First-principles data

* C$_{11}$H$_{14}$ClN$_3$O$_3$S (P$\bar{1}$): r2SCAN+rVV10 n-type DOS effective mass 10 m_e, effective density of states for electrons at T = 300 K 8.1e+20 per cm³, energy separation to the next conduction band 0.01 eV, hole mass 15 m_e, hole DOS effective mass 9.2 m_e, effective density of states in the valence band at 300 K 6.9e+20 per cm³
* Na$_2$GeOSe$_2$ (Cmc2$_1$): DFT (r2SCAN) n-type DOS effective mass 0.36 m_e, effective density of states for electrons at T = 300 K 5.5e+18 per cm³, energy separation to the next conduction band 1.71 eV, hole mass 1.5 m_e, hole DOS effective mass 1.4 m_e, effective density of states in the valence band at 300 K 4.3e+19 per cm³
* CaAl$_2$O$_4$ (monocalcium aluminate) (P2$_1$/m): DFT (r2SCAN) n-type DOS effective mass 3.1 m_e, effective density of states for electrons at T = 300 K 1.4e+20 per cm³, energy separation to the next conduction band 0.63 eV, hole mass 1.3 m_e, hole DOS effective mass 3.0 m_e, effective density of states in the valence band at 300 K 1.3e+20 per cm³
* Ag$_2$As$_3$ (C2/m): DFT (r2SCAN) n-type DOS effective mass 0.82 m_e, effective density of states for electrons at T = 300 K 1.9e+19 per cm³, energy separation to the next conduction band 0.47 eV, hole mass 0.68 m_e, hole DOS effective mass 2.5 m_e, effective density of states in the valence band at 300 K 9.8e+19 per cm³
* Fr$_2$TaSCl$_5$ (I4mm): r2SCAN+rVV10 n-type DOS effective mass 2.6 m_e, effective density of states for electrons at T = 300 K 1.1e+20 per cm³, energy separation to the next conduction band 0.64 eV, hole mass 3.5 m_e, hole DOS effective mass 5.2 m_e, effective density of states in the valence band at 300 K 3e+20 per cm³
* La$_3$AlSe$_6$ (Cmc2$_1$): r2SCAN+rVV10 n-type DOS effective mass 1.5 m_e, effective density of states for electrons at T = 300 K 4.7e+19 per cm³, energy separation to the next conduction band 0.43 eV, hole mass 1.4 m_e, hole DOS effective mass 2.1 m_e, effective density of states in the valence band at 300 K 7.6e+19 per cm³
* K3Sm2SbTe6 (C2/m): r2SCAN+rVV10 n-type DOS effective mass 3.1 m_e, effective density of states for electrons at T = 300 K 1.3e+20 per cm³, energy separation to the next conduction band 0.07 eV, hole mass 1.4 m_e, hole DOS effective mass 5.0 m_e, effective density of states in the valence band at 300 K 2.8e+20 per cm³
* FrFeTe$_2$ (Immm): r2SCAN+rVV10 n-type DOS effective mass 1.9 m_e, effective density of states for electrons at T = 300 K 6.7e+19 per cm³, separation between the lowest conduction band and the next one of the same spin 0.07 eV, hole mass 0.81 m_e, hole DOS effective mass 1.6 m_e, effective density of states in the valence band at 300 K 4.9e+19 per cm³